Cs2CaEuSb2 [P-4m2]; r2SCAN+rVV10; E_form -1.00 eV per atom